* Cu substituted for one Ti atom 0.2 Å below the TiN(100) surface: rev-vdW-DF2 perpendicular height of copper measured from the outermost atoms of the clean surface 0.21 Å, distance of Cu from the ideal lattice position 0.39 Å, d_min(Cu–N) 2.10 Å, d_min(Cu–Ti) 2.88 Å, atoms-in-molecules (AIM) charge of copper 0.67 e, maximum relaxation distance of any host atom 0.08 Å